MgAl5, (010)-oriented film, about 7 Å thick ({110} on the underlying cubic axes)
functional: PBE+D4
density of states within about 0.2 eV of the Fermi level: 0.476 states/eV per atom

Cu3Sn (P6_3/mmc), (0001) slab, 6.5 Å film
functional: WC
density of states within about 0.2 eV of the Fermi level: 0.444 states/eV per atom